Computed values

HSE06 run on Lu2Ga [I4/mmm, #139] finished: average DOS within approximately ±0.2 eV of the Fermi level = 0.546 states/eV per atom, mean Fermi velocity ⟨vF⟩ = 4.741 10⁵ m/s, G_VRH = 42.87 GPa, modulus of elasticity (Hill average) = 104.0 GPa, elastic stiffness constant C11 = 112.1 GPa, elastic stiffness constant C12 = 21.70 GPa
BEEF-vdW run on BaTaN2 [R-3m, #166] finished: average DOS within approximately ±0.2 eV of the Fermi level = 0.385 states/eV per atom, mean Fermi velocity ⟨vF⟩ = 5.520 10⁵ m/s
LDA run on In2Ga2N3As [Pmm2, #25], +3.6% (010) biaxial strain, out-of-plane dimension fixed finished: average DOS within approximately ±0.2 eV of the Fermi level = 0.134 states/eV per atom, ΔE vs. the undeformed cell = 33.96 meV atom⁻¹, average in-plane normal stress (+ tensile, − compressive) = 8.894 GPa
SG4 run on C15 NbCo2 finished: average DOS within approximately ±0.2 eV of the Fermi level = 1.566 states/eV per atom
GGA-PBEsol run on WVS3Se [P3m1, #156], +1.5% (0001) biaxial strain, out-of-plane dimension fixed finished: average DOS within approximately ±0.2 eV of the Fermi level = 0.336 states/eV per atom, spin polarization ratio near the Fermi energy = -56.42 %, highest spin moment of any atom = 0.935 μ_B
PBEsol+SOC run on Sc3RhZn2 [P4/mmm, #123] finished: average DOS within approximately ±0.2 eV of the Fermi level = 0.756 states/eV per atom
TM run on VOCl [C2/m, #12] finished: average DOS within approximately ±0.2 eV of the Fermi level = 0.431 states/eV per atom, spin polarization ratio near the Fermi energy = 100 %, highest spin moment of any atom = 1.908 μ_B [lab value: VOCl (orthorhombic, Pmmn): ordered moment = 1.48 μB (for V, 4 K)]
GGA-PBEsol run on Ti2RuCu [P4/mmm, #123] finished: average DOS within approximately ±0.2 eV of the Fermi level = 0.939 states/eV per atom, mean Fermi velocity ⟨vF⟩ = 3.061 10⁵ m/s, G_VRH = 54.01 GPa, modulus of elasticity (Hill average) = 147.8 GPa, intraband plasma frequency ωp (isotropic average) = 4.598 eV, intraband plasma frequency ωp (E ∥ ab) = 4.391 eV